Computed values

Formula  Space group  System  Functional  Remark  Result
triclinic Cs2Pb2O3 (110)  P-1  -  DD-RSH-CAM, as a correction to r²SCAN  about 0.6 eV more on a face of like energy  DD-RSH-CAM ionization potential of the most stable surface 4.62 eV; EA (DD-RSH-CAM) 0.06 eV
orthorhombic Tm3Pd3Ga8  Immm  -  r²SCAN  -  bulk elastic modulus 106 GPa
tetragonal Pt6Si  P4/mmm  -  r²SCAN+rVV10  -  density ρ 18.64 g/cc; cohesive energy 6.24 eV atom⁻¹; D(EF) 0.741 per eV per atom
rhombohedral perovskite LaCuO3 (10-14)  -  -  r²SCAN  -  surface energy 1.20 J m⁻²
WBe3  P-3m1  (0001) surface  r²SCAN  -  surface energy 1.79 J m⁻²
triclinic GdBi15Te16Se16  P1  -  r²SCAN+rVV10  -  E_f -0.36 eV atom⁻¹
B2 IrGa  -  neutral point defect V_Ir  r²SCAN with the RPA's correction  -  formation energy of a neutral Ir vacancy including the random phase approximation correction -0.20 eV
orthorhombic MgTiN2  Fdd2  -  r²SCAN  -  average volume per atom 9.8 Å³ per atom